Simulation summary

CuCo2Te4 (space group I41/amd), neutral Cu self-interstitial, periodic cell with 28 atoms | r2SCAN meta-GGA | maximum host-atom displacement Δr_max: 0.070 Å